ωB97X-D3(BJ) gives the homogeneous gas reaction in which PtCl2(CO)2 and In(CH3)3 swap ligands to yield Pt(CH3)Cl(CO)2 and In(CH3)2Cl a length of the reacting Pt–Cl bond in the first reactant of 2.28 Å, a Pt–Cl Mayer bond order in the first reactant (reacting bond) of 0.81, a Hirshfeld stockholder charge of the first reactant's platinum atom of 0.33 e, a length of the indium–carbon bond that reacts in the second reactant of 2.15 Å, a second-reactant Mayer bond order for the In–C bond that undergoes reaction of 1.03 and a Hirshfeld (stockholder) charge of indium in the second reactant of 0.60 e.